Calculated properties

formula; case; method; remark; quadrupole coupling C_Q of ⁷¹Ga [MHz]; field-gradient asymmetry η
low-density a-InGaZnO4 (ρ = 5.24 g/cm³); "Ga atom (neighbours O at 1.82, 1.85, 1.86 and 1.91 Å; nearest metal Ga at 2.76 Å; 1.93 Å from the defect) at an O vacancy (charge +2; the missing O was bonded to 1 In and 2 Ga; nearest metals Ga at 1.9 Å, Ga at 2.2 Å, In at 2.7 Å, Ga at 3.2 Å and Zn at 3.5 Å)"; HSE06 on r²SCAN geometries; "such values missed their lab check; a learned potential made the glass"; 29.7; 0.20